compound; system; method; remark; result
Ga-Zn-O in the amorphous phase (Ga:Zn at. ratio 1:2); "Zn atom (bonded to 5 O; 3.87 Å from the defect) at an O vacancy (charge +2; the missing O was bonded to 1 Ga and 3 Zn; nearest metals Zn at 2.1 Å, Zn at 2.3 Å, Zn at 2.5 Å, Ga at 3.1 Å and Zn at 3.3 Å)"; DFT (r2SCAN); "such values missed their lab check; a learned potential made the glass; includes a lasting rearrangement of the glass; the sign means little, as η is near 1"; "electric quadrupole interaction constant C_Q(⁶⁷Zn) -23.4 MHz; asymmetry ηQ of the quadrupole coupling tensor 0.94"
Ga-Zn-O in the amorphous phase (Ga:Zn at. ratio 1:1); "Zn atom (with a share of the trapped electrons; neighbours O at 1.90, 2.03 and 2.11 Å; nearest metal Ga at 2.43 Å; 2.58 Å from the defect) at an O vacancy holding one H (charge -1; as H on metal; the missing O was bonded to 1 Ga and 3 Zn; nearest metals Zn at 1.7 Å, Zn at 1.9 Å, Ga at 2.2 Å, Zn at 2.6 Å and Ga at 3.2 Å)"; HSE06 on r²SCAN geometries; "such values missed their lab check; a learned potential made the glass; metals trap two of the electrons"; "electric quadrupole interaction constant C_Q(⁶⁷Zn) 35.1 MHz; asymmetry ηQ of the quadrupole coupling tensor 0.66"
amorphous In-Ga-Zn-O (In:Ga:Zn = 1:3:6); "Zn atom (bonded to 4 O; 3.22 Å from the defect) at interstitial H (charge +1; as a hydroxyl; nearest metals Zn at 2.4 Å, Zn at 2.4 Å, Zn at 2.5 Å, In at 2.8 Å and Ga at 2.8 Å)"; HSE06 on r²SCAN geometries; "such values missed their lab check; a learned potential made the glass; includes a lasting rearrangement of the glass"; electric quadrupole interaction constant C_Q(⁶⁷Zn) -23.2 MHz
In-Zn-O in the amorphous phase (In:Zn at. ratio 2:1); "Zn atom (with a share of the trapped electrons; neighbours O at 1.90, 2.07 and 2.13 Å; nearest metal In at 2.56 Å; 3.78 Å from the defect) at interstitial H (charge -1; as a hydroxyl; nearest metals Zn at 2.5 Å, Zn at 2.7 Å, In at 2.7 Å, In at 3.0 Å and In at 3.0 Å)"; DFT (r2SCAN); "such values missed their lab check; a learned potential made the glass; the structure isn't a minimum in HSE06; it may ionize in a larger cell; metals trap two of the electrons, and in HSE06 such forms are almost never as stable as charge +1; includes a lasting rearrangement of the glass; the sign means little, as η is near 1"; "electric quadrupole interaction constant C_Q(⁶⁷Zn) -19.5 MHz; asymmetry ηQ of the quadrupole coupling tensor 0.98"